First-principles data

With r2SCAN, we obtain for an In atom (bonded to 4 O; to 5 O without the defect; 2.98 Å from the defect) at an O vacancy (charge +2; the missing O was bonded to 3 In; nearest metals In at 2.3 Å, In at 2.4 Å, In at 3.0 Å, Ga at 3.5 Å and In at 3.6 Å) in amorphous InGaZnO4 of low density (5.53 g/cm³) (remark: such values missed their lab check, which had only other elements; a learned potential made the glass; includes a lasting rearrangement of the glass) a ¹¹⁵In nuclear quadrupole coupling constant (C_Q) of -408 MHz and an electric-field-gradient (EFG) asymmetry η of 0.84.
With PBE0-D3(BJ)//ωB97X-D3(BJ), we obtain for the gas-phase dissociative ionization e⁻ + SiH2Me → SiHMe⁺ + H + 2 e⁻ (remark: not checked against measurements) a minimum energy thermochemically required for the reaction at 0 K of 11.12 eV.